compound; symmetry; method; computed band gap with spin-orbit coupling [eV]
Ni1 Rh2 Sb1; P4/mmm, no. 123; r2SCAN; 0.00
C3 Hf4 Pd1; R-3m, no. 166; r2SCAN; 0.00
Au1 Mo1 Ta2; P4/mmm, no. 123; r2SCAN; 0.00
Y3Ru2Ir; P4/mmm; r2SCAN; 0.00
Au2 Cs2 Na1; C2/c, no. 15; r2SCAN; 0.00
Au4 Pd3 Pt1; I4/mmm, no. 139; r2SCAN; 0.00
Pt7 Sc1; Fm-3m, no. 225; r2SCAN; 0.00
Ga1 Ir1 Ni1 Zn1; F-43m, no. 216; r2SCAN; 0.00